{"compound": "polar orthorhombic (Pca21) ZrO2 with Sc on 12.5% of the cation sites and compensating vacancies on 3.12% of the O sites", "system": "(001) film at 0% biaxial strain, one quasi-random Zr28Sc4O62 cell, single domain, axis 1 the long one and 3 along the polarization as counted from fluorite", "method": "r2SCAN+rVV10", "remark": "not checked against measurements; functionals disagree widely", "piezoelectric constant e33 [C/m²]": -0.34}